rhombohedral BaCaPt3O8 (R3m, no. 160)
functional: HSE
remark: doubtful: it includes the strain energy of another functional's geometry
ΔH_mix relative to Ca2Pt3O8 (R-3m) and Ba2Pt3O8 (R-3m): 31.99 meV/atom